1. Ag3Pb (No. 225): EAM (force field) G_Hill 12.30 GPa, Young's modulus E in the Hill approximation 35.31 GPa, max. Γ phonon freq. (computed cell) 124.4 cm^-1, polycrystalline Poisson's ratio ν (Hill average) 0.435
2. Sr2TaTiO6 (Fm-3m): DFT-PBEsol ΔHf -3.18 eV atom⁻¹